Ca2Ni4InAs3 in P-4m2 / r2SCAN / band centre from the Fermi level (filled shells, As 4s): -11.82 eV / electrons per atom (filled shells, As 4p): 4.1 / band centre from the Fermi level (filled shells, As 4p): -4.09 eV